A neutral Pt vacancy in monoclinic As2K2Pt [C2/c] (30-atom simulation cell) was studied in r2SCAN meta-GGA, where its mean radial shift ⟨Δr⟩ of the defect's first neighbours (negative if inward) equals -0.394 angstrom and its largest host-atom relaxation distance equals 0.844 angstrom.
A neutral Au vacancy (site 2 of 2) in orthorhombic Au2Ti3Zr3 [Pmm2] (32-atom simulation cell) was studied in r2SCAN meta-GGA, where its mean radial shift ⟨Δr⟩ of the defect's first neighbours (negative if inward) equals 0.026 angstrom and its largest host-atom relaxation distance equals 0.184 angstrom.
Within HSE06 hybrid DFT, a neutral Nb vacancy in rhombohedral LiNbO6Sc2 [R3] (40-atom simulation cell) is found to have a mean radial shift ⟨Δr⟩ of the defect's first neighbours (negative if inward) of 0.302 angstrom and a largest host-atom relaxation distance of 0.473 angstrom.
Within r2SCAN meta-GGA, a neutral Mg vacancy (next to 3 In, 1 Ir, 4 Mg and 3 Pd) in hexagonal In2IrMg4Pd [P-6m2] (32-atom simulation cell) is found to have a mean radial shift ⟨Δr⟩ of the defect's first neighbours (negative if inward) of -0.211 angstrom and a largest host-atom relaxation distance of 0.677 angstrom.
Within r2SCAN meta-GGA, a neutral Ti vacancy in cubic PdS8Ti4 [F-43m] (52-atom simulation cell) is found to have a mean radial shift ⟨Δr⟩ of the defect's first neighbours (negative if inward) of 0.126 angstrom and a largest host-atom relaxation distance of 0.171 angstrom.
A neutral F vacancy (3-fold site) in monoclinic AgF4Mg [P21/c] (24-atom simulation cell) was studied in r2SCAN meta-GGA, where its mean radial shift ⟨Δr⟩ of the defect's first neighbours (negative if inward) equals -0.042 angstrom and its largest host-atom relaxation distance equals 0.659 angstrom.
Within r2SCAN meta-GGA, a neutral Rb vacancy in orthorhombic Rb2Sb2Sn [Ibam] (30-atom simulation cell) is found to have a mean radial shift ⟨Δr⟩ of the defect's first neighbours (negative if inward) of 0.009 angstrom and a largest host-atom relaxation distance of 0.271 angstrom.
Within DFT (PBEsol), a neutral O vacancy (site 7 of 8) in ZrTiGe2O8 [Cm] (36-atom cell) is found to have a mean radial shift ⟨Δr⟩ of the defect's first neighbours (negative if inward) of 0.090 angstrom and a largest host-atom relaxation distance of 1.481 angstrom.
A neutral S vacancy (site 4 of 6) in rhombohedral S6SeZn7 [R3m] (42-atom simulation cell) was studied in HSE06 hybrid DFT, where its mean radial shift ⟨Δr⟩ of the defect's first neighbours (negative if inward) equals -0.237 angstrom and its largest host-atom relaxation distance equals 0.516 angstrom.
Within r2SCAN meta-GGA, a neutral Se-on-Te antisite (site 2 of 3) in K2Sb2SeTe3 [P1] (32-atom cell) is found to have a mean radial shift ⟨Δr⟩ of the defect's first neighbours (negative if inward) of -0.111 angstrom and a largest host-atom relaxation distance of 0.176 angstrom.
A neutral La antisite on the Mg site in tetragonal BaCoLaMg2 [P4/mmm] (30-atom simulation cell) was studied in r2SCAN meta-GGA, where its mean radial shift ⟨Δr⟩ of the defect's first neighbours (negative if inward) equals -0.149 angstrom and its largest host-atom relaxation distance equals 0.170 angstrom.
Within r2SCAN meta-GGA, a neutral Sc vacancy (site 2 of 2) in rhombohedral InN7Sc4Y2 [R-3m] (42-atom simulation cell) is found to have a mean radial shift ⟨Δr⟩ of the defect's first neighbours (negative if inward) of 0.178 angstrom and a largest host-atom relaxation distance of 0.183 angstrom.
A neutral Sn vacancy (site 1 of 6) in monoclinic Si2Sn3 [Cm] (30-atom simulation cell) was studied in r2SCAN meta-GGA, where its mean radial shift ⟨Δr⟩ of the defect's first neighbours (negative if inward) equals -0.529 angstrom and its largest host-atom relaxation distance equals 0.578 angstrom.
A neutral Nb antisite on the In site in tetragonal HfInNb [I4mm] (27-atom simulation cell) was studied in r2SCAN meta-GGA, where its mean radial shift ⟨Δr⟩ of the defect's first neighbours (negative if inward) equals -0.036 angstrom and its largest host-atom relaxation distance equals 0.161 angstrom.
A neutral Sb antisite on the As site in triclinic As2Bi3SbY6 [P-1] (36-atom simulation cell) was studied in r2SCAN meta-GGA, where its mean radial shift ⟨Δr⟩ of the defect's first neighbours (negative if inward) equals 0.097 angstrom and its largest host-atom relaxation distance equals 0.119 angstrom.
A neutral Zr antisite on the Hf site (next to 4 C and 2 N) in orthorhombic C3Hf5N3Zr [Amm2] (24-atom simulation cell) was studied in r2SCAN meta-GGA, where its mean radial shift ⟨Δr⟩ of the defect's first neighbours (negative if inward) equals 0.018 angstrom and its largest host-atom relaxation distance equals 0.024 angstrom.
Within r2SCAN meta-GGA, a neutral Po vacancy in Rb2ZnPo2 [Ibam] (30-atom cell) is found to have a mean radial shift ⟨Δr⟩ of the defect's first neighbours (negative if inward) of -0.417 angstrom and a largest host-atom relaxation distance of 0.583 angstrom.
Within r2SCAN meta-GGA, a neutral Pt vacancy in Y3Pt4Ge4 [C2/m] (33-atom cell) is found to have a mean radial shift ⟨Δr⟩ of the defect's first neighbours (negative if inward) of -0.043 angstrom and a largest host-atom relaxation distance of 0.147 angstrom.
A neutral As antisite on the Fe site in filled skutterudite As12Fe4Pr (34-atom simulation cell) was studied in DFT (PBEsol), where its mean radial shift ⟨Δr⟩ of the defect's first neighbours (negative if inward) equals 0.219 angstrom and its largest host-atom relaxation distance equals 0.227 angstrom.
A neutral Ir antisite on the Ti site (site 1 of 2) in tetragonal Ir2TaTi5 [P-4m2] (32-atom simulation cell) was studied in r2SCAN meta-GGA, where its mean radial shift ⟨Δr⟩ of the defect's first neighbours (negative if inward) equals -0.012 angstrom and its largest host-atom relaxation distance equals 0.028 angstrom.
Within r2SCAN meta-GGA, a neutral Ge vacancy (5-fold site) in tetragonal Ge3IrSr [I4mm] (25-atom simulation cell) is found to have a mean radial shift ⟨Δr⟩ of the defect's first neighbours (negative if inward) of 0.167 angstrom and a largest host-atom relaxation distance of 0.167 angstrom.
Within r2SCAN meta-GGA, a neutral Ti vacancy in cubic Ba2FeO6Ti [Fm-3m] (40-atom simulation cell) is found to have a mean radial shift ⟨Δr⟩ of the defect's first neighbours (negative if inward) of 0.238 angstrom and a largest host-atom relaxation distance of 0.238 angstrom.
A neutral Ga antisite on the Zr site (15-fold site) in orthorhombic GaOZr3 [Cmcm] (30-atom simulation cell) was studied in r2SCAN meta-GGA (remark: doubtful: a label or description may not fit the structure that was computed), where its mean radial shift ⟨Δr⟩ of the defect's first neighbours (negative if inward) equals 0.282 angstrom.
A neutral O vacancy in cubic AlBa2O6Ru [Fm-3m] (30-atom simulation cell) was studied in r2SCAN meta-GGA (remark: not the ground state), where its mean radial shift ⟨Δr⟩ of the defect's first neighbours (negative if inward) equals 0.102 angstrom and its largest host-atom relaxation distance equals 0.199 angstrom.